According to r²SCAN, CuPtTeO6 (C2/c) (at 300 K) has a median MFP of heat-carrying phonons of 45 nm, a median v_g of heat-carrying phonons of 2.9 km/s and a median τ of heat-carrying phonons of 14 ps.

According to r²SCAN, ErAgTe2 (P-421m) (remark: signs depend on the cell's orientation) has a SHG tensor component d14 of -3.14 pm/V.

According to HSE06 + spin-orbit coupling, conduction electrons in Y2GeNbN5 (Cmc2_1) has an absolute Seebeck coefficient S(T = 600 K) at doping level N = 1e+18 cm⁻³ of -514 uV/K, an absolute Seebeck coefficient S(T = 600 K) at doping level N = 1e+19 cm⁻³ of -319 uV/K, an absolute Seebeck coefficient S(T = 600 K) at doping level N = 1e+20 cm⁻³ of -144 uV/K and an absolute Seebeck coefficient S(T = 600 K) at doping level N = 1e+21 cm⁻³ of -35 uV/K.

At the r²SCAN level, LaGa3B4O12 (R32) (at 600 K) shows a 3rd-order/2nd-order force ratio in percent for thermal displacements with classical statistics of 18, a 100 × τ_4ph⁻¹/τ_total⁻¹ for heat-carrying modes of 24 and a wave-like tunneling share of κ_L in percent of 28.

According to r²SCAN, BiLaO4 (P2_1/c) has an average volume per atom of 14.9 Å3/atom.

According to HSE06 + spin-orbit coupling, LaPdScSe3 (P21/m) has an intrinsic conductivity normalised by the scattering time τ along the axis of highest σ at room temperature of 0.040 ×10¹⁸ per Ω m s, an intrinsic conductivity normalised by the scattering time τ along the axis of highest σ at 600 K of 0.80 ×10¹⁸ per Ω m s, an intrinsic conductivity normalised by the scattering time τ along the axis of highest σ at 900 K of 2.7 ×10¹⁸ per Ω m s, an undoped electrical conductivity over relaxation time along the second principal axis at room temperature of 0.030 ×10¹⁸ per Ω m s, an undoped electrical conductivity over relaxation time along the second principal axis at 600 K of 0.62 ×10¹⁸ per Ω m s and an undoped electrical conductivity over relaxation time along the second principal axis at 900 K of 2.2 ×10¹⁸ per Ω m s.

At the r²SCAN level, Ir2Ba5O9 (P321) (remark: without LO-TO splitting) shows a highest Γ-point phonon frequency of 629 cm^-1.

At the r²SCAN + spin-orbit coupling level, conduction electrons in Bi2Pd3S2 (I2_13) (remark: The undoped crystal's own electrons and holes change the coefficient by 10 μV/K or more up to 10²¹ per cm³ at 300 K, up to 10²¹ at 600 K and up to 10²¹ at 900 K, and the second set's often at heavier doping and lower temperature too. Those values hang on the overlap, and on giving electrons and holes the same relaxation time. r2SCAN can close a real gap) shows an absolute Seebeck coefficient S(T = 300 K) at doping level N = 1e+18 cm⁻³ of -2 uV/K, an absolute Seebeck coefficient S(T = 300 K) at doping level N = 1e+19 cm⁻³ of -2 uV/K, an absolute Seebeck coefficient S(T = 300 K) at doping level N = 1e+20 cm⁻³ of -3 uV/K and an absolute Seebeck coefficient S(T = 300 K) at doping level N = 1e+21 cm⁻³ of -5 uV/K.

At the r²SCAN + spin-orbit coupling level, conduction electrons in MoWSe3S (P-6m2) (remark: The undoped crystal's own electrons and holes change the coefficient by 10 μV/K or more up to 10¹⁸ per cm³ at 600 K and up to 10¹⁹ at 900 K, and the second set's often at heavier doping and lower temperature too. Those values hang on the gap, and on giving electrons and holes the same relaxation time. r2SCAN usually makes a gap too narrow. HSE06 gives these bands a gap of 0.79 eV) shows an absolute Seebeck coefficient S(T = 900 K) at doping level N = 1e+18 cm⁻³ of -200 uV/K, an absolute Seebeck coefficient S(T = 900 K) at doping level N = 1e+19 cm⁻³ of -327 uV/K, an absolute Seebeck coefficient S(T = 900 K) at doping level N = 1e+20 cm⁻³ of -167 uV/K and an absolute Seebeck coefficient S(T = 900 K) at doping level N = 1e+21 cm⁻³ of -93 uV/K.

At the HSE06 level, the Se 3d5/2 XPS peak of Be2ZnSe3 (Cc) shows a binding energy with respect to the top of the valence band of 52.73 eV.

According to HSE06 + spin-orbit coupling, conduction electrons in SnTi3O8 (P2) has an absolute Seebeck coefficient S(T = 600 K) at doping level N = 1e+18 cm⁻³ of -650 uV/K, an absolute Seebeck coefficient S(T = 600 K) at doping level N = 1e+19 cm⁻³ of -452 uV/K, an absolute Seebeck coefficient S(T = 600 K) at doping level N = 1e+20 cm⁻³ of -259 uV/K and an absolute Seebeck coefficient S(T = 600 K) at doping level N = 1e+21 cm⁻³ of -106 uV/K.

According to r²SCAN, ScCuF5 (C2/c) (at 300 K) has a κ_L ∥ a (within one 100 nm grain) of 4.5 W/m·K, a lattice contribution to the thermal conductivity along b within one grain of size 100 nm of 1.9 W/m·K and a κ_L along c in a single 100 nm grain of 3.8 W/m·K.